Calculated properties

We ran PBEsol+D3(BJ) on trigonal Ge3Ga3Sb3Se2S in P31m (remark: doubtful: it relaxed to a cell whose proportions differ from the given one's by over 8%) and found that its E_form is -0.2 eV per atom. We ran LDA on rhombohedral CdZnSeTe in R3m and found that its E_form is -0.5 eV per atom. We ran WC on cubic LiTiPdGa in F-43m and found that its E_form is -0.6 eV per atom. We ran PET-OMat-S (machine-learned potential) on tetragonal YTiSi in P4/nmm and found that its E_form is -0.7 eV per atom. When hexagonal InPbSb in P6_3mc is calculated with PET-MAD-S 1.6 (machine-learned potential), the E_form is 0.0 eV per atom. We ran SevenNet-l3i5 (machine-learned potential) on VTe2 in P63mc (remark: doubtful: it includes the strain energy of another functional's geometry) and found that its E_form is -0.3 eV per atom. When monoclinic CdZn3Se2Te2 in Cm is calculated with LDA, the E_form is -0.4 eV per atom. When Mo2VC2 in R-3m is calculated with MS1, the E_form is -0.2 eV per atom.